r2SCAN meta-GGA gives a regular Si-O bond near the interface of SiO2 on the polar faces of 4H-SiC (0.1 Å into the amorphous SiO2 from interface 1, the Si face, (0001), of 4H-SiC against SiO2, total charge 0, reaction: Si-O + H2 → Si-H + H-O) (remark: one path at one site in one model; the reactants have a lower arrangement; only H's modes are counted; not checked against measurements) a ΔE_ZPE‡ (forward, H) of -0.045 eV, a zero-point energy correction to the forward activation energy, with deuterium of -0.032 eV, a change in reverse barrier height due to zero-point energy, H case of -0.136 eV, a change in reverse barrier height due to zero-point energy, D case of -0.096 eV, a ZPE correction to the reaction energy (H) of 0.090 eV and a ΔZPE of reaction for D of 0.064 eV. r2SCAN meta-GGA predicts that oxygen vacancy near the a-SiO₂/a-InGaZnO₄ interface (model 2) (6.4 Å into the amorphous InGaZnO4 from interface 2, total charge +1, reaction: H in the O vacancy → the vacancy + H on a nearby anion) (remark: one path at one site in one model; only H's modes are counted; not checked against measurements) has a ΔE_ZPE‡ (forward, H) of -0.032 eV, a zero-point energy correction to the forward activation energy, with deuterium of -0.023 eV, a change in reverse barrier height due to zero-point energy, H case of -0.167 eV, a change in reverse barrier height due to zero-point energy, D case of -0.118 eV, a ZPE correction to the reaction energy (H) of 0.135 eV and a ΔZPE of reaction for D of 0.095 eV.